Computed values

Task: estimate the HSE06 result for SrCa3Rh4Sn4 in I4mm, no. 107.
Answer: ΔH_f -0.8 eV/atom

Q: What does MS1 give for Nb4CN in Cmmm, no. 65?
A: The ΔH_f is -0.6 eV/atom.